Calculated properties

When O6 Sn3 Ti1 (P4/mmm, No. 123) is calculated with SevenNet-l3i5 (machine-learned potential), the lowest zone-center optical phonon frequency (negative if imaginary) is -219.6 cm⁻¹. When Y2ScAlN4 (I4/mmm) is calculated with SevenNet-l3i5 (machine-learned potential), the lowest zone-center optical phonon frequency (negative if imaginary) is -257.8 cm⁻¹.